Simulation summary

Q: What does hybrid DFT (HSE06) give for Sc₃Zr (space group I4/mmm)?
A: The density of states within about 0.4 eV of the Fermi level is 1.237 states/eV per atom.

Task: estimate the PET-OMat-S (machine-learned potential) result for InB₃PSb₃ (space group Pmm2).
Answer: lowest optical phonon at the zone centre (negative if imaginary) 31.71 cm⁻¹

Q: What does r2SCAN+D4 give for AuPS₂ (space group Cm) (uniaxial [001] strain of +2.4%)?
A: The energy relative to the unstrained cell is 1.911 meV/atom and the uniaxial stress, positive in tension is 1.232 GPa.

Task: estimate the DFT (r2SCAN) result for BaLaPt₂Bi₂ (space group P-3m1).
Answer: volume 29.3 Å³ per atom

Q: What does DFT (PBEsol) give for Ba2TiTaO6 (space group Fm-3m) (remark: without LO-TO splitting)?
A: The top optical phonon is 743 cm⁻¹.

Q: What does vdW-DF2 give for Bi₂OSe₂ (space group Cmc2₁)?
A: The volume is 27.9 Å³ per atom.

Q: What does DFT (r2SCAN) give for Hf₂Ir (space group I4/mmm)?
A: The resistivity times mean free path, ρλ (in the basal plane) is 16.38 10⁻¹⁶ Ω m² and the resistivity times mean free path, ρλ (along c) is 12.79 10⁻¹⁶ Ω m².

Q: What does DFT (r2SCAN) give for MnFeZn₂ (space group Fm-3m)?
A: The lowest optical phonon at the zone centre (negative if imaginary) is 175.2 cm⁻¹.

Task: estimate the vdW-DF3-opt1 result for MoAgGa₂ (space group P4/mmm).
Answer: calculated band gap 0.00 eV

Q: What does rSCAN give for PtGaGe (space group F-43m)?
A: The density of states within about 0.2 eV of the Fermi level is 0.314 states/eV per atom and the mean Fermi velocity is 9.744 10⁵ m/s.

Task: estimate the DFT (r2SCAN) result for zinc oxide (space group R3m) (+4.5% axial strain along [0001] at fixed cross-section).
Answer: energy relative to the unstrained cell 16.79 meV/atom and uniaxial stress, positive in tension 10.06 GPa

Q: What does DFT (PBEsol) give for Ga₅Al₂P₃Sb₄ (space group R3m)?
A: The shear modulus (Hill average) is 35.98 GPa, the Young's modulus (Hill average) is 90.45 GPa, the elastic constant C11 is 114.8 GPa, the elastic constant C12 is 37.07 GPa, the elastic constant C13 is 31.64 GPa and the elastic constant C33 is 127.9 GPa.

Task: estimate the rVV10 result for SnPb3F4Br4 (space group Cm) (-0.8% uniaxial strain along [010]).
Answer: energy relative to the unstrained cell 0.284 meV/atom and uniaxial stress, positive in tension -0.438 GPa

Task: estimate the evGW0@r2SCAN result for PbMgSSe (space group C2/m).
Answer: calculated smallest direct gap 2.880 eV

Q: What does DFT (r2SCAN) give for ditantalum silicide (space group P-3m1) (-3% (10-10) biaxial strain, out-of-plane dimension fixed) (remark: without LO-TO splitting)?
A: The top optical phonon is 470 cm⁻¹.

Q: What does r2SCAN+D3(BJ)-ATM give for RbLuRuH₆ (space group F-43m)?
A: The mean electronic relative permittivity is 4.922, the long-wavelength refractive index (mean over directions) is 2.219 and the birefringence (extraordinary less ordinary index) is 0.000.

Q: What does DFT (PBEsol) give for titanium arsenide (space group P-6m2) ((0001) biaxial strain, ε = -2%)?
A: The lowest optical phonon at the zone centre (negative if imaginary) is 258.7 cm⁻¹.

Task: estimate the hybrid DFT (HSE06) result for TiNbCu2Si4 (space group P4mm).
Answer: density of states within about 0.2 eV of the Fermi level 0.156 states/eV per atom

Q: What does DFT (r2SCAN) give for In₂Ga₄AlP₇ (space group Imm2) (remark: without LO-TO splitting)?
A: The top optical phonon is 452 cm⁻¹.

Q: What does LAK give for Ta₂VN₃ (space group P-62c)?
A: The volume is 11.0 Å³ per atom.

Task: estimate the r2SCAN+D3(BJ)-ATM result for Cs₂MgI₂Cl₂ (space group I4/mmm) (-2.25% axial strain along [100] at fixed cross-section).
Answer: lowest optical phonon at the zone centre (negative if imaginary) 37.48 cm⁻¹, mean electronic relative permittivity 3.078 and long-wavelength refractive index (mean over directions) 1.754

Task: estimate the r2SCAN+rVV10 result for W₂MoGeC₄ (space group P3m1) ((11-20) biaxial strain, ε = -1%).
Answer: density of states within about 0.2 eV of the Fermi level 0.479 states/eV per atom, energy relative to the unstrained cell 2.746 meV/atom and mean in-plane stress, positive in tension -3.645 GPa

Task: estimate the DFT (r2SCAN) result for LiCaRuGa₃ (space group R3m) (+1.5% (0001) biaxial strain, out-of-plane dimension fixed).
Answer: lowest optical phonon at the zone centre (negative if imaginary) 112.5 cm⁻¹

Task: estimate the SCAN result for Ba₂TiSnO₆ (space group Fm-3m) (at a pressure of 6 GPa).
Answer: volume 13.0 Å³ per atom